At the r2SCAN+rVV10 level, PaS2I (space group Pmmn) (at 300 K) shows a median group speed of heat-carrying modes in the direction of poorest heat conduction of 0.87 km/s and a median relaxation time of heat-carrying phonons along the lowest-κ direction of 25 ps.

According to r2SCAN, CrAuS4 (space group P2/m, no. 10) (at 600 K) has a median group speed of heat-carrying modes in the direction of poorest heat conduction of 1.5 km/s and a median relaxation time of heat-carrying phonons along the lowest-κ direction of 12 ps.

According to r2SCAN, Ga5P3Se2S (space group Pmm2, no. 25) (at 600 K) has a median speed of heat-carrying phonons along the highest-κ direction of 1.9 km/s and a median τph (heat carriers, highest-κ direction) of 27 ps.

At the r2SCAN level, KBS2O8 (space group P4/ncc, no. 130) (at 300 K) shows a median speed of heat-carrying phonons along the highest-κ direction of 2.9 km/s and a median τph (heat carriers, highest-κ direction) of 2.9 ps.

At the r2SCAN+rVV10 level, Hf3CrSe8 (space group R-3m, no. 166) (at 600 K) shows a median group speed of heat-carrying modes in the direction of poorest heat conduction of 1.2 km/s and a median relaxation time of heat-carrying phonons along the lowest-κ direction of 19 ps.

At the r2SCAN+rVV10 level, YPaS4 (space group C2/m) (at 300 K) shows a median speed of heat-carrying phonons along the highest-κ direction of 2.5 km/s and a median τph (heat carriers, highest-κ direction) of 15 ps.

According to r2SCAN+rVV10, MnCsP (space group P4/nmm, no. 129) (at 300 K) has a median group speed of heat-carrying modes in the direction of poorest heat conduction of 0.89 km/s and a median relaxation time of heat-carrying phonons along the lowest-κ direction of 20 ps.

At the r2SCAN level, CaB2C2 (space group I4/mcm, no. 140) (at 300 K) shows a median speed of heat-carrying phonons along the highest-κ direction of 6.5 km/s and a median τph (heat carriers, highest-κ direction) of 5.3 ps.

According to r2SCAN+rVV10, MnCuYTe3 (space group Cmcm, no. 63) (at 300 K) has a median speed of heat-carrying phonons along the highest-κ direction of 1.7 km/s and a median τph (heat carriers, highest-κ direction) of 11 ps.

According to r2SCAN+rVV10, ordered Sn0.25Ge0.75S (space group Pm, no. 6) (at 300 K) has a median group speed of heat-carrying modes in the direction of poorest heat conduction of 1.6 km/s and a median relaxation time of heat-carrying phonons along the lowest-κ direction of 31 ps.

At the r2SCAN+rVV10 level, TiLiK2As2 (space group Ibam, no. 72) (at 300 K) shows a median speed of heat-carrying phonons along the highest-κ direction of 1.8 km/s and a median τph (heat carriers, highest-κ direction) of 9.9 ps.

According to r2SCAN, PtV (space group P4/mmm, no. 123) (at 600 K) has a median group speed of heat-carrying modes in the direction of poorest heat conduction of 2.3 km/s and a median relaxation time of heat-carrying phonons along the lowest-κ direction of 14 ps.

At the r2SCAN level, CaAl2Se2S2 (space group Cccm) (at 600 K) shows a median speed of heat-carrying phonons along the highest-κ direction of 2.0 km/s and a median τph (heat carriers, highest-κ direction) of 1.6 ps.

According to r2SCAN+rVV10, K2CuVS4 (space group Fddd) (at 300 K) has a median group speed of heat-carrying modes in the direction of poorest heat conduction of 1.4 km/s and a median relaxation time of heat-carrying phonons along the lowest-κ direction of 9.8 ps.

At the r2SCAN level, Sc2Ba3O5S (space group P4/mmm, no. 123) (at 600 K) shows a median speed of heat-carrying phonons along the highest-κ direction of 2.3 km/s and a median τph (heat carriers, highest-κ direction) of 1.3 ps.

According to r2SCAN+rVV10, KGeH (space group P21/m, no. 11) (at 300 K) has a median speed of heat-carrying phonons along the highest-κ direction of 1.8 km/s and a median τph (heat carriers, highest-κ direction) of 7.6 ps.

According to r2SCAN, CrNaSeS (space group R3m, no. 160) (at 600 K) has a median group speed of heat-carrying modes in the direction of poorest heat conduction of 1.7 km/s and a median relaxation time of heat-carrying phonons along the lowest-κ direction of 5.2 ps.

At the r2SCAN level, LiUO5B (space group P21/c, no. 14) (at 600 K) shows a median group speed of heat-carrying modes in the direction of poorest heat conduction of 1.7 km/s and a median relaxation time of heat-carrying phonons along the lowest-κ direction of 9.7 ps.

According to r2SCAN+rVV10, ScBr3 (space group R-3, no. 148) (at 600 K) has a median speed of heat-carrying phonons along the highest-κ direction of 1.3 km/s and a median τph (heat carriers, highest-κ direction) of 4.0 ps.

At the r2SCAN+U level, VCrLi2O4 (space group C2/m, no. 12) (at 600 K) shows a median group speed of heat-carrying modes in the direction of poorest heat conduction of 3.2 km/s and a median relaxation time of heat-carrying phonons along the lowest-κ direction of 2.6 ps.

According to r2SCAN, WGd3O6Cl3 (space group P63/m, no. 176) (at 300 K) has a median group speed of heat-carrying modes in the direction of poorest heat conduction of 1.7 km/s and a median relaxation time of heat-carrying phonons along the lowest-κ direction of 9.3 ps.

At the r2SCAN level, Ca2Pt3O8 (space group C2/m) (at 600 K) shows a median speed of heat-carrying phonons along the highest-κ direction of 2.1 km/s and a median τph (heat carriers, highest-κ direction) of 9.1 ps.

According to r2SCAN+rVV10, Mo3WTe2Se6 (space group P3m1, no. 156) (at 600 K) has a median group speed of heat-carrying modes in the direction of poorest heat conduction of 1.4 km/s and a median relaxation time of heat-carrying phonons along the lowest-κ direction of 77 ps.

At the r2SCAN+rVV10 level, AlOCl (space group Pmmn) (at 300 K) shows a median speed of heat-carrying phonons along the highest-κ direction of 4.6 km/s and a median τph (heat carriers, highest-κ direction) of 23 ps.